DFT results

Within ωB97M-V//ωB97X-D3(BJ), the reaction ZrI⁺(g) → Zr⁺(g) + I(g) (remark: not checked against measurements; includes a large, rough spin-orbit shift; an atom's spin-orbit lowering may be too small) is found to have an E_diss at 0 K of 3.22 eV.

Within transition-state theory on r²SCAN+rVV10, MoCl5 adsorbed on a full inhibitor layer of diethyl sulfide (bound by Et2S → C2H5S* + C2H5*; 2.6 per nm²), less one molecule per cell, on bare (110) face of molybdenum (1.54 nm² periodic slab, gas held at 10 Pa) (remark: not checked against measurements; the reference layer relaxed to a lower form; with estimated vibrations) is found to have a log₁₀ of the equilibrium fractional surface coverage of the undissociated molecule at 400 °C, reactions excluded of 0.0.

Within hybrid DFT (HSE06), wurtzite GaN with 25% Mg and 25% Ti on the cation sublattice (fully relaxed, single Ga₂₄Mg₁₂Ti₁₂N₄₈ SQS, single domain) (remark: the same calculation in r2SCAN+rVV10 missed its lab check) is found to have a piezoelectric charge coefficient (d33) of 7.9 pm/V, a piezoelectric charge coefficient (d31) of -3.1 pm/V, a piezoelectric charge coefficient (d15) of -2.3 pm/V and a substrate-clamped piezoelectric response d33,f along c of 5.11 pm/V.

Within r²SCAN-D4//ωB97X-D3(BJ), the reactant complex of the gas-phase abstraction Ru(chd)(CO)3 + Cl → Ru(cyclo[CH2CHCHCHCHCH])(CO)3 + HCl (doublet; chd: 1,3-cyclohexadiene) (remark: not checked against measurements) is found to have a H(298 K) − ΣH(free reactants, 298 K) of -153.3 kJ/mol.

Within rev-vdW-DF2, CHCN adsorbed on N/Ti-terminated TiN(100) (remark: this method missed its lab check) is found to have a formation energy w.r.t. CH₄(g) + NH₃(g) + H₂(g) of 3.58 eV.

Within PBE0-D3(BJ)//ωB97X-D3(BJ), the gas-phase dissociative ionization e⁻ + ZrF(OH)2 → Zr(OH)2⁺ + F + 2 e⁻ (remark: not checked against measurements) is found to have a minimum energy thermochemically required for the reaction at 0 K of 12.93 eV.

Within r²SCAN-D4//ωB97X-D3(BJ), the gas-phase ion-pair formation e⁻ + LuI3 → LuI2⁺ + I⁻ + e⁻ (remark: not checked against measurements) is found to have a minimum energy thermochemically required for the reaction at 0 K of 7.57 eV.

The germanium recoil atom in SiGe (#216) (17.2 eV PKA bonded to 4 Si, 144-atom supercell, 0 K, recoil along [-0.08 -1 -0.75], 33° from the direction to a bonded neighbor, impact parameter 0.6 Å relative to the Ge atom 3.9 Å ahead, single trajectory) was studied in RPBE on r²SCAN geometries (remark: not checked against measurements), where its stored defect energy after relaxation equals 2.67 eV.

A Mo atom (in ClMoO2; bonded to 2 O and Cl, and to Si of the surface) of the adsorbed product of the step Si-H* + MoO2Cl2 → Si-MoO2Cl* + HCl on 4H-SiC(0001) surface with each topmost Si atom capped by one H atom (surface concentration Γ = 1.02 nm⁻²) was studied in r²SCAN on r²SCAN+rVV10 geometries (remark: the product may have lower forms; less sure, as electrons probably drifted into a level that the hole pulls down), where its Bader charge on core-ionised Mo, counting the hole's positive charge equals 1.69 e and its screening electrons gained by the adsorbate with the core hole (Bader count, which overstates charge transfer) equals 0.61.

chlorine on oxygen's site in a stack of monoclinic HfO₂(010) sandwiched between Pt(111) electrodes (interface 1, 2.1 Å from the electrode's outermost plane, site bonded to 2 Hf and 1 Pt, 9.4×10¹³ /cm²) was studied in DFT (r2SCAN) (remark: one site in one model; only its sign was checked against measurements), where its shift in electron barrier height (positive if the EWF increases) equals -0.24 eV.

Within hybrid DFT (HSE06), substitutional Co on the Zr site in HfZrO₄ (#65) (chemical potentials referenced to the elemental phases) (remark: not converged with the cell's size; a hybrid suits this metal reservoir poorly; not checked against measurements) is found to have a defect formation energy at the valence band maximum (q = +3) of 7.90 eV.

An ordered monolayer of the sulfonic acid C6H6O3S (R-SO3H → RSO3* + ½ H2, R = phenyl) on bare Cu(111) (5.21 molecules per nm², 2 per cell) was studied in r²SCAN+rVV10 on rev-vdW-DF2 geometries (remark: this kind of calculation missed its lab check; such changes were mostly too negative), where its work-function modification Δϕ due to the coating equals -1.96 eV.

Within PBE0-D3(BJ)/SMD//B3LYP-D4, Si-O bond breaking by HF₂⁻(aq) in a cluster model of hydrogen silsesquioxane (SiH₂(OH)-OSiH₃) (explicit solvation by 3 further H2O, 1 mol dm⁻³ etchant, by an associative mechanism) (remark: this method missed its lab check; no saddle was found, so a constrained structure stands in for it) is found to have a Gibbs free energy of TS2 (Si–O bond cleavage with H transfer) relative to the separated reactants at 25 °C of 40.5 kJ/mol.

Within scalar-relativistic Hartree-Fock, an isolated pair of neutral Ga and Cd atoms (lowest electronic state found, relative to the separate atoms) (remark: not checked against measurements) is found to have a potential energy of interaction with the atoms 1.3 Å apart of 44.53 eV, a potential energy of interaction with the atoms 1.4 Å apart of 29.24 eV, a potential energy of interaction with the atoms 1.5 Å apart of 19.55 eV, a potential energy of interaction with the atoms 1.6 Å apart of 13.31 eV, a potential energy of interaction with the atoms 1.8 Å apart of 6.540 eV and a potential energy of interaction with the atoms 2 Å apart of 3.237 eV.

interstitial B at a Σ5 (210)[001] symmetric tilt grain boundary in C1-structured NiSi₂ (1.30 nm² per solute atom) was studied in DFT-PBEsol (remark: not checked against measurements; the fracture surfaces are metastable; the cut leaves faces that lie above the crystal's plain ones), where its Rice-Wang strengthening energy per solute atom (positive = strengthening, negative = embrittling), solute in its most stable site on either fracture surface equals 0.35 eV.

O in an interstitial position in rhombohedral GeTe (chemical potentials referenced to the elemental phases) was studied in r²SCAN+rVV10 with HSE06 band edges (remark: a lower state may be missing; not checked against measurements), where its formation energy for E_F in the middle of the band gap equals -1.27 eV and its favoured charge state with the Fermi energy at the middle of the band gap equals -2 e.

Within one-shot HSE06 on r²SCAN+rVV10 orbitals and geometries, an isolated slab of 6 cation layers cut parallel to the (100) plane of β-Ga₂O₃ (space group C2/m) (hkl for a 12.2 × 3.0 × 5.8 Å cell, 2×1 in-plane cell, +2 HF per face per 35 Å²) (remark: not checked against measurements; sensitive to the arrangement of H; the k-mesh can miss a band edge) is found to have an ionization energy averaged over both surfaces of 8.46 eV, a depth of the conduction band minimum below the vacuum level, averaged over both faces of 4.17 eV and a calculated energy gap (counting any surface states) of 4.3 eV.

S on O's site in alpha-Al2O3 (R-3c) (net spin 1 μB at charge +5 and 0 μB at charge +4) was studied in DFT (r2SCAN) (remark: it has rearranged away from the named sites; an unsure charge correction; this method missed its lab check), where its transition level ε(5+/4+) measured from the VBM equals 0.35 eV and its transition level ε(5+/4+) measured down from the CBM equals 6.80 eV.

One CO molecule in hydrogenated amorphous silicon carbonitride (a-SiCN:H, 39 at.% H, Si₃₆N₂₂C₂₈H₅₄ cell) (one cell's bottleneck, 13 Si/10 C/3 N ring, center 1.81 Å from nearest pristine-glass atom, min. contact 2.27 Å (O–H)) was studied in transition-state theory on r²SCAN+rVV10 (remark: not checked against measurements; the glass is a bond-switching model; for the intact gas, which may also react with the glass; uncertain by an order of magnitude or more; a real film may be far more permeable), where its decimal logarithm of the permeability P (mol m⁻¹ s⁻¹ Pa⁻¹) of that simulation cell in the dilute-gas limit at 25 °C equals -23.0, its decimal logarithm of the permeability P (mol m⁻¹ s⁻¹ Pa⁻¹) of that simulation cell in the dilute-gas limit at 200 °C equals -20.1 and its decimal logarithm of the permeability P (mol m⁻¹ s⁻¹ Pa⁻¹) of that simulation cell in the dilute-gas limit at 400 °C equals -18.6.

The nearest metal to an H on metal at an O vacancy holding one H (charge -1; with two electrons trapped on metals) in reduced-density amorphous InGaZnO₄ (ρ = 4.75 g cm⁻³) was studied in r²SCAN ΔSCF (remark: not checked against measurements; a learned potential made the glass; without the cell's charged background, about 0.2 eV higher per unit of positive charge; some sites may ionize in a larger cell; some sites aren't minima in HSE06; most sites are probably less stable than at charge +1), where its avg. ΔBE(In 3d) (4 In sites, vs. mean In BE of the defect-free film) equals 0.08 eV, its lowest In 3d binding energy shift among 4 In sites with respect to the In average in the defect-free film equals -0.39 eV and its In 3d core-level shift (CLS) from the mean In 3d BE of the defect-free film, maximum across the 4 sites that are In equals 0.35 eV.

An O atom (bonded to 2 In and 1 Ga; 2.88 Å from the defect) at interstitial H (charge -1; as a hydroxyl; nearest metals In at 2.6 Å, In at 2.6 Å, In at 3.2 Å, Ga at 3.2 Å and In at 3.3 Å) in amorphous In-Ga-O with In:Ga = 3:1 was studied in LAK on r²SCAN geometries (remark: such values missed their lab check; a learned potential made the glass; it may ionize in a larger cell; metals trap two of the electrons, and in HSE06 such forms are almost never as stable as charge +1), where its ¹⁷O quadrupolar coupling constant C_Q equals 4.29 MHz.

gaseous Sb(NMe2)2 (name: bis(dimethylamido)antimony) was studied in ωB97X-D3(BJ), where its Sb(center)–N(ligand) distance equals 2.011 Å and its N-Sb-N bond angle equals 93 deg.

Within harmonic transition-state theory on r²SCAN+rVV10//rev-vdW-DF2, loss of O from cyclo[C(C(C)(CH₃))CHCHC(CO)CHCH]* to the surface, giving cyclo[C(C(C)(CH₃))CHCHC(C)CHCH]* + O*, on Ru(101̄1) (remark: the same calculation in rev-vdW-DF2 missed its lab check on barriers) is found to have a log10 of the forward rate constant in s⁻¹ at 200 °C of 1.5, a log10 of the forward rate constant in s⁻¹ at 300 °C of 3.5, a log10 of the forward rate constant in s⁻¹ at 400 °C of 5.0 and a lg(k_rev/s⁻¹) at 300 °C, site-normalised, unit coverages of -1.6.

the gas-phase dissociation BH3(PH3) → BH2(PH3) + H was studied in B2GP-PLYP-D3(BJ)//ωB97X-D3(BJ) (remark: not checked against measurements), where its bond dissociation energy at 0 K equals 3.84 eV.

a wurtzite Al₀.₆₇Sc₀.₃₃N(0001) film sandwiched between Ti-terminated TiN(111) electrodes under short-circuit conditions (8 cation planes thick, ordered alloy with zigzag chains of the rarer cation, at +2% biaxial strain, rock-salt TiN strained to fit the film, abrupt single-domain model) was studied in PBEsol on r²SCAN+rVV10 geometries (remark: the same calculation in r2SCAN+rVV10 missed its lab check; a band edge may be pinned at the Fermi level; includes any change in the interface's bonding), where its change in the interfacial barrier E_C − E_F on ferroelectric switching (P away from minus toward the electrode) equals -0.94 eV.

polar orthorhombic (Pca21) ZrO2 with Y on 6.25% of the cation sites, compensating vacancies on 1.56% of the O sites and uncompensated vacancies on 3.12% of the O sites (stress-free, one quasi-random Zr30Y2O61 cell) was studied in r²SCAN+rVV10, where its ρ equals 5.928 g/cm3 and its effective polar phonon frequency ω_eff equals 300 1/cm.

Within PBEsol (partly with r²SCAN force constants) + T-matrix, substitutional Hf on the Ga site in zincblende GaAs (#216) (charge state +1) (remark: not checked against measurements; the defect's scattering is probably a little low; a weak resonance can come from the cell's size; from a small supercell, whose images affect the defect strongly) is found to have a frequency of resonant phonon scattering of 1.5 THz.

An In atom (bonded to 5 O; 3.19 Å from the defect) at interstitial H (charge -1; as H on metal; nearest metals In at 1.9 Å, In at 1.9 Å, Zn at 2.7 Å, In at 3.2 Å and In at 3.3 Å) in amorphous phase of In-Ga-Zn-O with 3:2:1 cation stoichiometry was studied in HSE06 on r²SCAN geometries (remark: such values missed their lab check, which had only other elements; a learned potential made the glass; usually not the lowest form at this charge), where its ¹¹⁵In C_Q equals 183 MHz.

K in an interstitial position in alpha-quartz SiO₂ (#154) (spin state with total moment 1 μB for defect charge 0 and 0 μB for defect charge -1, metastable form of the defect at charge 0) was studied in HISS (remark: one charge is never the lowest (negative U); this method missed its lab check), where its transition level ε(0/-) measured from the VBM equals 6.30 eV and its transition level ε(0/-) measured down from the CBM equals 2.67 eV.

the protonolysis reaction AlF₃(g) + HCOOH(g) → Al(HCOO)F₂(g) + HF(g) was studied in ωB97M-V//ωB97X-D3(BJ), where its ΔH_r(T = 298 K) equals -36.9 kJ/mol, its Gibbs free energy of reaction at 100 °C and 1 bar equals -26.5 kJ/mol, its Gibbs free energy of reaction at 200 °C and 1 bar equals -23.9 kJ/mol, its Gibbs free energy of reaction at 300 °C and 1 bar equals -21.6 kJ/mol and its Gibbs free energy of reaction at 400 °C and 1 bar equals -19.4 kJ/mol.

Within ωB97X-D3(BJ), gaseous SiPh(OMe)3 (name: trimethoxy(phenyl)silane) is found to have a Hirshfeld charge q(Si) of 0.51 e, a Hirshfeld charge on the phenyl ligand of -0.08 e and a Hirshfeld q(OMe) per ligand of -0.14 e.

Within r²SCAN-D4//ωB97X-D3(BJ), gas-phase NH₂⁺ formation via e⁻ + Ta(NH₂)₃ → Ta(NH₂)₂ + NH₂⁺ + 2e⁻ (remark: not checked against measurements) is found to have a minimum energy thermochemically required for the reaction at 0 K of 15.23 eV.